missing O atom near the interface of amorphous ZrO₂ with amorphous Al₂O₃ (0.6 Å into the amorphous ZrO2 from interface 1, total charge 0, reaction: the O vacancy + H2 → 2 H on its cations) was studied in RPBE + transition-state theory with a kT/h prefactor (remark: one path at one site in one model; the H2 is bound to the site; an end point may not be fully relaxed; more than one step, with one saddle converged; not checked against measurements), where its log10 of the reverse-reaction rate per second with zero-point vibrational energy correction, 125 °C equals 0.7 and its log10 of the reverse-reaction rate per second with zero-point vibrational energy correction, 400 °C equals 5.9. Within r²SCAN + transition-state theory with a kT/h prefactor, a near-interface Si dangling bond with three Si back-bonds at SiO₂/Si(001) in model 3 (0.8 Å into the Si from interface 2, total charge 0, reaction: Si• + NH3 → Si-NH2 + H) (remark: one path at one site in one model; the bonds that change differ from those named; the released atom ends up bonded, not free; the products have a lower arrangement; not checked against measurements) is found to have a log10 of the reverse-reaction rate per second with zero-point vibrational energy correction, 125 °C of 4.5 and a log10 of the reverse-reaction rate per second with zero-point vibrational energy correction, 400 °C of 8.2. Within HSE06 + transition-state theory with a kT/h prefactor, missing O atom near the interface of amorphous Al₂O₃ with amorphous SiO₂ (5.2 Å into the amorphous Al2O3 from interface 1, total charge +2, reaction: H in the O vacancy + H on a nearby anion → the vacancy + H2) (remark: one path at one site in one model; the vacancy has moved by the end; an end point may not be fully relaxed; may include a change elsewhere in the stack; not checked against measurements) is found to have a log10 of the reverse-reaction rate per second with zero-point vibrational energy correction, 125 °C of -3.5 and a log10 of the reverse-reaction rate per second with zero-point vibrational energy correction, 400 °C of 3.4. a Si DB (back bonds: 2 Ge, 1 Si) near the HfO₂/SiO₂/Si₀.₇₅Ge₀.₂₅(001) interface (Si₀.₇₅Ge₀.₂₅ pseudomorphic to Si) (0.6 Å into the Si0.75Ge0.25 from interface 4, the lower (001) face of Si0.75Ge0.25 against SiO2, total charge -1, reaction: Si-H → bare Si + H in a nearby bond) was studied in r²SCAN + transition-state theory with a kT/h prefactor (remark: one path at one site in one model; the bonds that change differ from those named; the same calculation in HSE06 missed its lab check), where its log10 of the reverse-reaction rate per second with zero-point vibrational energy correction, 125 °C equals 8.7 and its log10 of the reverse-reaction rate per second with zero-point vibrational energy correction, 400 °C equals 10.6. a Si dangling bond (backed by two Si and one O) near the interface of Al2O3 on Si(001) (0.6 Å into the Si from interface 1, the upper (001) face of Si against Al2O3, total charge 0, reaction: Si• + H2S → Si-SH + H) was studied in HISS + transition-state theory with a kT/h prefactor (remark: one path at one site in one model; the bonds that change differ from those named; the released atom ends up bonded, not free; only one step of a longer route, starting from an intermediate; not checked against measurements), where its log10 of the reverse-reaction rate per second with zero-point vibrational energy correction, 125 °C equals 9.4 and its log10 of the reverse-reaction rate per second with zero-point vibrational energy correction, 400 °C equals 11.1. an As dangling bond backed by two Ga and one As, near the Al₂O₃/As-terminated GaAs(001) interface (1.6 Å into the GaAs from interface 2, the lower As-terminated (001) face of GaAs against Al2O3, total charge 0, reaction: As• + NH3 → As-NH2 + H) was studied in r²SCAN+rVV10 + transition-state theory with a kT/h prefactor (remark: one path at one site in one model; the released atom ends up bonded, not free; an end point may not be fully relaxed; the bonds that change differ from those named; more than one step, with one saddle converged; not checked against measurements), where its log10 of the reverse-reaction rate per second with zero-point vibrational energy correction, 125 °C equals 1.4 and its log10 of the reverse-reaction rate per second with zero-point vibrational energy correction, 400 °C equals 6.4. Within HSE06 + transition-state theory with a kT/h prefactor, V_O near an interface of the Al-doped HfO₂/SiO₂/Si(001) stack (2.3 Å into the amorphous SiO2 from interface 2, the first interface of SiO2 with HfO2, total charge 0, reaction: Si-Si + H2 → Si-H + H-Si) (remark: one path at one site in one model; an end point may not be fully relaxed; not checked against measurements) is found to have a log10 of the reverse-reaction rate per second with zero-point vibrational energy correction, 125 °C of -20.8 and a log10 of the reverse-reaction rate per second with zero-point vibrational energy correction, 400 °C of -6.8. Within HSE06 + transition-state theory with a kT/h prefactor, a Si dangling bond (backed by two Si and one Ge, a centre of the Pb family) near the interface of SiO₂ on biaxially strained Si₀.₅Ge₀.₅(001) (in-plane lattice constant of Si) (0.9 Å into the Si0.5Ge0.5 from interface 1, total charge 0, reaction: Si• + HCl → Si-Cl + H) (remark: one path at one site in one model; a route with other bond changes is lower; the released atom ends up bonded, not free; the products have a lower arrangement; not checked against measurements) is found to have a log10 of the reverse-reaction rate per second with zero-point vibrational energy correction, 125 °C of 2.3 and a log10 of the reverse-reaction rate per second with zero-point vibrational energy correction, 400 °C of 6.8. a vacant O site near the interface of SiO₂ on the (110) surface of Si₀.₇₅Ge₀.₂₅ strained to Si (0.1 Å into the Si0.75Ge0.25 from interface 1, total charge +1, reaction: Si-H-Si → Si-Si + H on a nearby anion) was studied in HSE06 + transition-state theory with a kT/h prefactor (remark: one path at one site in one model; the products have a lower arrangement; not checked against measurements), where its log10 of the reverse-reaction rate per second with zero-point vibrational energy correction, 125 °C equals -5.2 and its log10 of the reverse-reaction rate per second with zero-point vibrational energy correction, 400 °C equals 2.4. an O vacancy near the o-Hf₀.₅Zr₀.₅O₂(100)/a-Al₂O₃ interface (0.1 Å into the orthorhombic Hf0.5Zr0.5O2 from interface 2, total charge +1, reaction: H in the O vacancy → the vacancy + H on a nearby anion) was studied in HSE06 + transition-state theory with a kT/h prefactor (remark: one path at one site in one model; the products have a lower arrangement; not checked against measurements), where its log10 of the reverse-reaction rate per second with zero-point vibrational energy correction, 125 °C equals 7.7 and its log10 of the reverse-reaction rate per second with zero-point vibrational energy correction, 400 °C equals 10.0. missing O atom near the interface of amorphous La₂O₃ with amorphous HfO₂ (0.5 Å into the amorphous HfO2 from interface 1, total charge 0, reaction: the O vacancy + H2 → 2 H on its cations) was studied in RPBE + transition-state theory with a kT/h prefactor (remark: one path at one site in one model; may include a change elsewhere in the stack; a lower spin state wasn't relaxed; not checked against measurements), where its log10 of the reverse-reaction rate per second with zero-point vibrational energy correction, 125 °C equals -27.3 and its log10 of the reverse-reaction rate per second with zero-point vibrational energy correction, 400 °C equals -10.6. Within RPBE + transition-state theory with a kT/h prefactor, a near-interface Si dangling bond (two C and one O back-bonds) at SiO₂/3C-SiC(001) (0.8 Å into the 3C-SiC from interface 1, total charge 0, reaction: Si• + H2O → Si-OH + H) (remark: one path at one site in one model; the bonds that change differ from those named; a higher saddle may be missing; more than one step, with one saddle converged; the products have a lower arrangement; not checked against measurements) is found to have a log10 of the reverse-reaction rate per second with zero-point vibrational energy correction, 125 °C of 8.2 and a log10 of the reverse-reaction rate per second with zero-point vibrational energy correction, 400 °C of 10.3. a Ga dangling bond (backed by three As) near the interface of Al2O3 on In0.5Ga0.5As(110) (0.8 Å into the In0.5Ga0.5As from interface 2, the lower (110) face of In0.5Ga0.5As against Al2O3, total charge 0, reaction: Ga-H → bare Ga + H in a nearby bond) was studied in HISS + transition-state theory with a kT/h prefactor (remark: one path at one site in one model; the bonds that change differ from those named; the products have a lower arrangement; not checked against measurements), where its log10 of the reverse-reaction rate per second with zero-point vibrational energy correction, 125 °C equals 7.2 and its log10 of the reverse-reaction rate per second with zero-point vibrational energy correction, 400 °C equals 9.8. missing O atom near the interface of amorphous La₂O₃ with amorphous SiO₂ (1.2 Å into the amorphous SiO2 from interface 1, total charge 0, reaction: Si-Si + H2O → Si-OH + H-Si) was studied in RPBE + transition-state theory with a kT/h prefactor (remark: one path at one site in one model; a route with other bond changes is lower; not checked against measurements), where its log10 of the reverse-reaction rate per second with zero-point vibrational energy correction, 125 °C equals -19.8 and its log10 of the reverse-reaction rate per second with zero-point vibrational energy correction, 400 °C equals -6.2. Within HISS + transition-state theory with a kT/h prefactor, DB_In (back bonds to 2 As + 1 O) near the Al₂O₃/InAs interface on the In-terminated (001) face of InAs (0.7 Å into the InAs from interface 2, the lower cation-terminated (001) face of InAs against Al2O3, total charge +1, reaction: In-H → bare In + H in a nearby bond) (remark: one path at one site in one model; the atom ends bonded to another, not bare; may include a change elsewhere in the stack; not checked against measurements) is found to have a log10 of the reverse-reaction rate per second with zero-point vibrational energy correction, 125 °C of -0.4 and a log10 of the reverse-reaction rate per second with zero-point vibrational energy correction, 400 °C of 5.2. Within HISS + transition-state theory with a kT/h prefactor, a near-interface Ga dangling bond backed by three As, HfO₂ on GaAs(110) (1.0 Å into the GaAs from interface 2, the lower (110) face of GaAs against HfO2, total charge 0, reaction: Ga• + H2O → Ga-OH + H) (remark: one path at one site in one model; the dangling bond's spin starts on another atom; the released atom ends up bonded, not free; not checked against measurements) is found to have a log10 of the reverse-reaction rate per second with zero-point vibrational energy correction, 125 °C of -0.3 and a log10 of the reverse-reaction rate per second with zero-point vibrational energy correction, 400 °C of 5.3.